{"compound": "perovskite-phase SrTiO3 with La occupying 2 of the Sr sites and Sc occupying 2 of the Ti sites in 8 formula units", "system": "one quasi-random cell, stress-free, space group Cc", "method": "HSE06 on r2SCAN+rVV10 geometries", "remark": "not checked against measurements", "theoretical E_gap [eV]": 3.81}
{"compound": "monoclinic (P21/c) Hf0.5Zr0.5O2 with Gd on 6.25% of the cation sites and compensating vacancies on 1.56% of the O sites", "system": "clamped to the polar phase's (001) plane at -1% biaxial strain, in its own lowest orientation, one quasi-random Hf15Zr15Gd2O63 cell", "method": "DFT-r2SCAN", "remark": "not checked against measurements; 4f levels left out", "theoretical E_gap (counting any defect levels) [eV]": 4.29}
{"compound": "rock salt AlN with Cr on 4.17% of the cation sites", "system": "stress-free, one quasi-random Al46Cr2N48 cell", "method": "HSE06 on r2SCAN+rVV10 geometries", "remark": "this method missed its lab check", "theoretical E_gap (counting any defect levels) [eV]": 4.63}
{"compound": "wurtzite AlN with Ge on 6.25% of the cation sites and compensating vacancies on 2.08% of the cation sites", "system": "stress-free, one quasi-random Al44Ge3N48 cell, lowest unconstrained path found for polarization reversal in 48 formula units", "method": "HSE06 on r2SCAN+rVV10 geometries", "theoretical E_gap (at the transition state) [eV]": 3.90}
{"compound": "wurtzite-structure Al0.75Sc0.25N with 16.7% of its cation sites occupied by Ga", "system": "(0001) film, equibiaxial strain +2%, one SQS realization, cell contents Al28Sc12Ga8N48", "method": "HSE06 on r2SCAN+rVV10 geometries", "remark": "this method missed its lab check", "theoretical E_gap (counting any defect levels) [eV]": 4.40}
{"compound": "wurtzite GaN with Zn on 12.5% of the cation sites and compensating vacancies on 4.17% of the N sites", "system": "cell and ions relaxed to zero stress, single Ga42Zn6N46 SQS cell", "method": "r2SCAN+rVV10", "remark": "the same calculation in HSE06 missed its lab check", "theoretical E_gap (counting any defect levels) [eV]": 0.81}
{"compound": "polar Pca2₁ Hf0.5Zr0.5O2 with anion-site N at 9.38% and charge-compensating O vacancies at 4.69% of the O sites", "system": "cell and ions relaxed to zero stress, single Hf16Zr16O55N6 SQS cell", "method": "HSE06 on r2SCAN+rVV10 geometries", "remark": "not checked against measurements; a more distorted form of the stress-free polar phase is lower", "theoretical E_gap (counting any defect levels) [eV]": 4.43}
{"compound": "tetragonal (P42/nmc) Hf0.5Zr0.5O2 co-doped with Gd on 12.5% and Ti on 6.25% of the cation sites, with compensating vacancies on 3.12% of the O sites", "system": "cell and ions relaxed to zero stress, single Hf13Zr13Gd4Ti2O62 SQS cell", "method": "DFT-HSE06", "remark": "not checked against measurements; the tetragonal cell is distorted, and is tetragonal only on average; 4f levels left out", "theoretical E_gap (counting any defect levels) [eV]": 5.19}
{"compound": "antipolar orthorhombic (Pbca) HfO2 with La on 3.12% of the cation sites, Al on 3.12% of the cation sites and compensating vacancies on 1.56% of the O sites", "system": "stress-free, one quasi-random Hf30LaAlO63 cell", "method": "DFT-r2SCAN", "remark": "not checked against measurements", "theoretical E_gap (counting any defect levels) [eV]": 4.35}
{"compound": "Lu/Ta co-substituted Pca2₁ Hf0.5Zr0.5O2 (Lu on 12.5% of cation sites, Ta on 12.5% of cation sites)", "system": "cell and ions relaxed to zero stress, single Hf12Zr12Lu4Ta4O64 SQS cell", "method": "DFT (LDA)", "remark": "not checked against measurements", "theoretical E_gap (counting any defect levels) [eV]": 3.50}
{"compound": "polar orthorhombic (Pca21) Hf0.5Zr0.5O2 with Sc on 6.25% of the cation sites and compensating vacancies on 1.56% of the O sites", "system": "(001) film with ε_xx = ε_yy = +3% in the film plane, one Hf15Zr15Sc2O63 SQS supercell, homogeneous reversal, former spacer layers carrying the polarization afterwards and former polar layers acting as spacers", "method": "HSE06 on r2SCAN+rVV10 geometries", "theoretical E_gap (at the transition state) [eV]": 5.08}
{"compound": "AlN (wurtzite, compensated vacancies, cation sites 4.17% vacant, N sites 4.17% vacant)", "system": "unstrained Al46N46 supercell", "method": "DFT-r2SCAN", "remark": "the same calculation in HSE06 missed its lab check", "theoretical E_gap (counting any defect levels) [eV]": 2.02}
{"compound": "Sr-Zr codoped zincblende GaN with 8.33% and 8.33% of the cations replaced, respectively", "system": "cell and ions relaxed to zero stress, single Ga40Sr4Zr4N48 SQS cell", "method": "DFT-r2SCAN", "remark": "the same calculation in HSE06 missed its lab check", "theoretical E_gap (counting any defect levels) [eV]": 1.66}
{"compound": "wurtzite-structure AlN containing 16.7 at.% calcium and 16.7 at.% silicon relative to total cations", "system": "(0001) film, equibiaxial strain +2%, one SQS realization, cell contents Al32Ca8Si8N48", "method": "r2SCAN+rVV10", "remark": "the same calculation in HSE06 missed its lab check", "theoretical E_gap (counting any defect levels) [eV]": 2.74}
{"compound": "O-deficient, Y-doped monoclinic ZrO2 (P21/c), 6.25% of cation sites holding Y and 1.56% of O sites empty for charge neutrality", "system": "in-plane lattice fixed to the polar phase's (111) plane at +1% biaxial strain, most stable orientation of this phase, one Zr30Y2O63 special quasirandom structure", "method": "r2SCAN+rVV10", "remark": "not checked against measurements", "theoretical E_gap (counting any defect levels) [eV]": 3.92}
{"compound": "polar orthorhombic (Pca21) HfO2 with Sn on 25% of the cation sites", "system": "zero external stress, single Hf24Sn8O64 SQS cell, concerted ferroelectric switching by O migration across the cation layers via Pbcm", "method": "HSE06 on r2SCAN+rVV10 geometries", "theoretical E_gap (at the transition state) [eV]": 4.64}
{"compound": "wurtzite-structure Al0.83Sc0.17N with 12.5% of its cation sites occupied by Y", "system": "zero external stress, single Al34Sc8Y6N48 SQS cell, concerted ferroelectric switching via layered hexagonal geometry", "method": "HSE06 on r2SCAN+rVV10 geometries", "theoretical E_gap (at the transition state) [eV]": 2.91}
{"compound": "polar orthorhombic (Pca21) HfO2 with Ba on 9.38% of the cation sites and compensating vacancies on 4.69% of the O sites", "system": "unstressed, one Hf29Ba3O61 SQS, +P to −P along the lowest unconstrained path located, 32 f.u. switched", "method": "HSE06 on r2SCAN+rVV10 geometries", "remark": "a more distorted form of the stress-free polar phase is lower", "theoretical E_gap (at the transition state) [eV]": 4.75}
{"compound": "MoSe2/WSe2/MoSe2 trilayer with AbA CaC AcA stacking (bottom to top)", "system": "atomic planes listed from the bottom, A/B/C for anions, layers strained to share one in-plane unit cell", "method": "optB86b-vdW", "remark": "not checked against measurements", "theoretical E_gap [eV]": 1.06}
{"compound": "a 3-layer stack of BN in Ab Ba Ab stacking", "system": "sites lettered from the bottom, anions in capitals", "method": "optB86b-vdW", "remark": "not checked against measurements", "theoretical E_gap [eV]": 4.32}
{"compound": "a 3-layer stack of GaSe in AbbA BaaB AbbA stacking", "system": "sites lettered from the bottom, anions in capitals", "method": "rev-vdW-DF2 with spin-orbit coupling", "remark": "not checked against measurements", "theoretical E_gap [eV]": 1.15}
{"compound": "(010)-oriented 180° domain boundary in polar orthorhombic ZrO2, space group Pca2_1", "system": "Pbca-type wall configuration (polar layers in register, tetragonal pattern reversed) at a biaxial strain of -1% across the polar axis", "method": "r2SCAN+rVV10", "remark": "not checked against measurements", "theoretical E_gap (of a single domain, on the supercell's k-mesh) [eV]": 4.40, "theoretical E_gap (with the walls, on the supercell's k-mesh) [eV]": 4.36, "ΔE_v (relative to single domain) [eV]": -0.01, "ΔE_CBM (vs. single domain) [eV]": -0.04}
{"compound": "Ruddlesden-Popper Sr2TiO4 supercell (4 f.u.) in which Ba replaces 2 of the Sr atoms", "system": "lowest arrangement found, stress-free, space group Pmma", "method": "HSE06 on r2SCAN+rVV10 geometries", "remark": "not checked against measurements", "theoretical E_gap [eV]": 3.48}
{"compound": "3-layer stack of WSi2N4 in AbBcBbA BaAcAaB AbBcBbA stacking", "system": "stacking notation starts at the bottom, capitals mark anions", "method": "rev-vdW-DF2 with spin-orbit coupling", "remark": "not checked against measurements", "theoretical E_gap [eV]": 1.98}
{"compound": "wurtzite-structure GaN with 50% of its cation sites occupied by Sc", "system": "(0001) film, equibiaxial strain -1%, one SQS realization, cell contents Ga24Sc24N48", "method": "DFT (LDA)", "remark": "the same calculation in HSE06 missed its lab check", "theoretical E_gap (counting any defect levels) [eV]": 2.90}
{"compound": "polar orthorhombic (Pca21) Hf0.5Zr0.5O2 with Ga on 6.25% of the cation sites and compensating vacancies on 1.56% of the O sites", "system": "in-plane lattice fixed to the polar phase's (001) plane at +2% biaxial strain, most stable orientation of this phase, one Hf15Zr15Ga2O63 special quasirandom structure", "method": "HSE06 on r2SCAN+rVV10 geometries", "remark": "not checked against measurements", "theoretical E_gap (counting any defect levels) [eV]": 5.08}
{"compound": "Ce:HfO2 in the antipolar Pbca phase, 6.25 cation% Ce", "system": "in-plane lattice fixed to the polar phase's (001) plane at -3% biaxial strain, most stable orientation of this phase, one Hf30Ce2O64 special quasirandom structure", "method": "HSE06 on r2SCAN+rVV10 geometries", "remark": "not checked against measurements", "theoretical E_gap (counting any defect levels) [eV]": 4.25}
{"compound": "wurtzite AlN with Zn on 8.33% of the cation sites and Zr on 8.33% of the cation sites", "system": "(0001) film at +1% biaxial strain, one quasi-random Al40Zn4Zr4N48 cell", "method": "HSE06 on r2SCAN+rVV10 geometries", "remark": "this method missed its lab check", "theoretical E_gap (counting any defect levels) [eV]": 3.50}
{"compound": "perovskite NaTaO3", "system": "(001) film at +1% biaxial strain, space group P21/m", "method": "DD-PBE0 on r2SCAN+rVV10 geometries", "remark": "not checked against measurements", "theoretical E_gap [eV]": 4.33}
{"compound": "Y,Ge-codoped polar orthorhombic (Pca2_1) Hf0.5Zr0.5O2 with Y on 12.5% and Ge on 6.25% of the cation sites and compensating vacancies on 3.12% of the O sites", "system": "cell and ions relaxed to zero stress, single Hf13Zr13Y4Ge2O62 SQS cell", "method": "DFT (LDA)", "remark": "not checked against measurements", "theoretical E_gap (counting any defect levels) [eV]": 3.69}
{"compound": "anatase-type TiO2 containing 1 oxygen vacancy and 1 Ti-site Pb for every 12 formula units", "system": "stress-free P1 structure, lowest-energy arrangement identified", "method": "DD-PBE0 on r2SCAN+rVV10 geometries", "remark": "not checked against measurements; the anatase cell is partly reconstructed", "theoretical E_gap [eV]": 4.02}
{"compound": "tetragonal (P42/nmc) Hf0.25Zr0.75O2 with uncompensated vacancies on 4.69% of the O sites", "system": "stress-free, one quasi-random Zr24Hf8O61 cell", "method": "HSE06 on r2SCAN+rVV10 geometries", "remark": "not checked against measurements", "theoretical E_gap (counting any defect levels) [eV]": 1.50}